First-principles data

Q: What does PBE give for Li2ZrN2 (space group P-3m1) (-1.6% biaxial strain in the (0001) plane)?
A: The calculated E_g^dir is 2.263 eV.